DFT results

Compound, Symmetry, System, Method, Remark, Result
CSi₉, R3m, -, PBEsol, -, theoretical density 2.430 g cm⁻³; mean nearest-neighbour (NN) spacing 2.214 Å; lattice constant a 3.701 Å; unit cell dimension c 45.77 Å; mean bond length between the C site and its 4 nearest neighbours 2.130 Å
alpha-lithium metaaluminate, -, +2.4% uniaxial strain along [1-100], CHGNet 0.3.0+D3(BJ) (machine-learned potential), without LO-TO splitting, highest optical phonon frequency at Γ 641 1/cm
CsTiSSe, Pmm2, -, r2SCAN, doubtful: it includes the strain energy of another functional's geometry, E_f -1.24 eV per atom
BaSrRu2O6, Amm2, -, vdW-DF-cx, -, electronic density of states near the Fermi level (within about 0.2 eV) 0.663 states/eV per atom
Pt₃TeSSe₄, -, "atomically thin sheet, +1.6% uniaxial strain along a shortest lattice vector", HSE06@PBE, doubtful, E_vac − E_VBM 6.15 eV
GeSn₂ZnO₄, P4/nmm, -, r²SCAN+rVV10, -, cell volume per atom 15.0 Å^3/atom
Al₃As₂Sb, I4̄m2, -1% biaxial strain in the (001) plane, PBE, without LO-TO splitting, highest optical phonon frequency at Γ 364 1/cm
SrSnTi₂O₆, P4/mmm, at 2 GPa, PBEsol, -, cell volume per atom 11.8 Å^3/atom